Calculated properties

formula  functional  result
Fm$\bar{3}$m strontium oxide (100) on a R$\bar{3}$c gallium oxide (01$\bar{1}$2) substrate  r2SCAN+rVV10 with HSE06 band edges  VBO (SrO − Ga$_2$O$_3$) 0.304 eV; CBO (SrO − Ga$_2$O$_3$) 0.444 eV
P$\bar{3}$m1 magnesium antimonide (0001) on a Fm$\bar{3}$m ceria(111) substrate  r2SCAN+rVV10 with HSE06 band edges  VBO (Mg$_3$Sb$_2$ − CeO$_2$) 3.06 eV; CBO (Mg$_3$Sb$_2$ − CeO$_2$) 0.101 eV
I$\bar{4}$ CZTSe(001) on a P31c silicon nitride (10$\bar{1}$0) substrate  r2SCAN+rVV10 with HSE06 band edges  VBO (Cu$_2$ZnSnSe$_4$ − Si$_3$N$_4$) 1.48 eV; CBO (Cu$_2$ZnSnSe$_4$ − Si$_3$N$_4$) -3.90 eV
Fm$\bar{3}$m sodium fluoride (100) on a Fd$\bar{3}$m silicon(110) substrate, fit 2  r2SCAN+rVV10 with HSE06 band edges  VBO (NaF − Si) -4.94 eV; CBO (NaF − Si) 2.78 eV
R$\bar{3}$m Bi$_2$GeTe$_4$(0001) on a Fd$\bar{3}$m carbon(111) substrate  r2SCAN+rVV10 with HSE06 band edges  VBO (Bi$_2$GeTe$_4$ − C) 1.10 eV; CBO (Bi$_2$GeTe$_4$ − C) -3.86 eV
P$\bar{4}$m2 InGaSb$_2$(100) [zincblende (110)] on a P6$_3$22 barium aluminate (0001) substrate  r2SCAN+rVV10 with HSE06 band edges  VBO (InGaSb$_2$ − BaAl$_2$O$_4$) 3.41 eV; CBO (InGaSb$_2$ − BaAl$_2$O$_4$) -2.11 eV
R-3 ZnGeO3(0001) on P-3m1 Ge2Sb2Te5(0001)  r2SCAN+rVV10 with HSE06 band edges  VBO (ZnGeO$_3$ − Ge$_2$Sb$_2$Te$_5$) -2.17 eV; CBO (ZnGeO$_3$ − Ge$_2$Sb$_2$Te$_5$) 1.96 eV
Cmcm tantalum(V) nitride (001) on a Pmc2$_1$ ScAlN$_2$(100) [wurtzite (11-20)] substrate  r2SCAN+rVV10 with HSE06 band edges  VBO (Ta$_3$N$_5$ − ScAlN$_2$) -0.462 eV; CBO (Ta$_3$N$_5$ − ScAlN$_2$) -2.44 eV
P6$_3$/mmc molybdenum ditelluride (0001) on an I$\bar{4}$2d CuBSe$_2$(110) substrate  r2SCAN+rVV10 with HSE06 band edges  VBO (MoTe$_2$ − CuBSe$_2$) 0.482 eV; CBO (MoTe$_2$ − CuBSe$_2$) -0.654 eV
P$\bar{4}$m2 AlInAs$_2$(112) [zincblende (110)] on a P$\bar{4}$3m copper tantalum selenide (110) substrate  r2SCAN+rVV10 with HSE06 band edges  VBO (AlInAs$_2$ − Cu$_3$TaSe$_4$) 0.509 eV; CBO (AlInAs$_2$ − Cu$_3$TaSe$_4$) -0.488 eV
Pm$\bar{3}$m Ca$_3$PN(110) on a P4mm barium titanate (110) substrate  r2SCAN+rVV10 with HSE06 band edges  VBO (Ca$_3$PN − BaTiO$_3$) 3.23 eV; CBO (Ca$_3$PN − BaTiO$_3$) 1.56 eV
I-42d CuInS2(101) on P-3m1 MgAl2C2(10-11)  r2SCAN+rVV10 with HSE06 band edges  VBO (CuInS$_2$ − MgAl$_2$C$_2$) -0.728 eV; CBO (CuInS$_2$ − MgAl$_2$C$_2$) -2.07 eV
R$\bar{3}$m GST124(0001) on a Pmn2$_1$ Cu$_2$CdSiS$_4$(010) substrate  r2SCAN+rVV10 with HSE06 band edges  VBO (GeSb$_2$Te$_4$ − Cu$_2$CdSiS$_4$) 1.31 eV; CBO (GeSb$_2$Te$_4$ − Cu$_2$CdSiS$_4$) -0.823 eV
Ibam Ba$_2$ZnAs$_2$(110) on a R$\bar{3}$m Ge$_4$As$_2$Te$_7$(0001) substrate  r2SCAN+rVV10 with HSE06 band edges  VBO (Ba$_2$ZnAs$_2$ − Ge$_4$As$_2$Te$_7$) 0.00834 eV; CBO (Ba$_2$ZnAs$_2$ − Ge$_4$As$_2$Te$_7$) 0.960 eV
Pnma yttrium scandate (100) on a Fd$\bar{3}$m silicon(100) substrate, fit 4  r2SCAN+rVV10 with HSE06 band edges  VBO (YScO$_3$ − Si) -3.83 eV; CBO (YScO$_3$ − Si) 1.35 eV
Pnma calcium zirconate (010) on a F$\bar{4}$3m aluminum phosphide (110) substrate  r2SCAN+rVV10 with HSE06 band edges  VBO (CaZrO$_3$ − AlP) -2.77 eV; CBO (CaZrO$_3$ − AlP) 0.597 eV
Fddd silver sulfate (111) on a R$\bar{3}$m LaCuO$_2$(11$\bar{2}$0) substrate  r2SCAN+rVV10 with HSE06 band edges  VBO (Ag$_2$SO$_4$ − LaCuO$_2$) -0.792 eV; CBO (Ag$_2$SO$_4$ − LaCuO$_2$) -1.45 eV
P6$_3$/mmc molybdenum diselenide (0001) on a F$\bar{4}$3m cadmium selenide (111)A substrate  r2SCAN+rVV10 with HSE06 band edges  VBO (MoSe$_2$ − CdSe) -0.0299 eV; CBO (MoSe$_2$ − CdSe) -0.0188 eV
F$\bar{4}$3m silver iodide (111)A on a P6$_3$/mmc molybdenum ditelluride (0001) substrate, fit 2  r2SCAN+rVV10 with HSE06 band edges  VBO (AgI − MoTe$_2$) 0.0486 eV; CBO (AgI − MoTe$_2$) 1.12 eV
Pnma sodium pentasulfide (110) on a Pm$\bar{3}$m strontium zirconate (110) substrate  r2SCAN+rVV10 with HSE06 band edges  VBO (Na$_2$S$_5$ − SrZrO$_3$) 0.962 eV; CBO (Na$_2$S$_5$ − SrZrO$_3$) -1.11 eV
P4$_2$/m palladium sulfide (001) on a P4mm barium titanate (100) substrate  r2SCAN+rVV10 with HSE06 band edges  VBO (PdS − BaTiO$_3$) 0.324 eV; CBO (PdS − BaTiO$_3$) -2.08 eV
P$\bar{3}$m1 BaMg$_2$Sb$_2$(0001) on a Cmcm indium(I) iodide (111) substrate, fit 2  r2SCAN+rVV10 with HSE06 band edges  VBO (BaMg$_2$Sb$_2$ − InI) 0.539 eV; CBO (BaMg$_2$Sb$_2$ − InI) 0.289 eV
R-3m KLuS2(10-14) on Pm-3m SrTiO3(110)  r2SCAN+rVV10 with HSE06 band edges  VBO (KLuS$_2$ − SrTiO$_3$) 2.09 eV; CBO (KLuS$_2$ − SrTiO$_3$) 2.03 eV
Pm$\bar{3}$m thallium bromide (110) on a Cmce BaB$_2$Se$_6$(001) substrate  r2SCAN+rVV10 with HSE06 band edges  VBO (TlBr − BaB$_2$Se$_6$) -0.493 eV; CBO (TlBr − BaB$_2$Se$_6$) -1.23 eV